## CrMoO₆ in #123
LDA results
N(E) within ~0.2 eV of EF: 0.487 states/eV per atom

## WC-type ZrSe in P-6m2
GFN1-xTB (tight binding) results
N(E) within ~0.2 eV of EF: 2.204 states/eV per atom
average Fermi velocity: 0.549 10⁵ m/s
isotropic shear modulus μ (Hill approximation): 27.54 GPa
Hill-averaged Young's modulus: 69.76 GPa
elastic stiffness constant C11: 87.98 GPa
elastic stiffness constant C12: 26.90 GPa

## Pt₂NiAgAl₆ in #156
HSE06 results
N(E) within ~0.2 eV of EF: 0.164 states/eV per atom

## SbTe in #225, on the lattice of AsTe
AM05 results
N(E) within ~0.2 eV of EF: 0.488 states/eV per atom
average Fermi velocity: 15.85 10⁵ m/s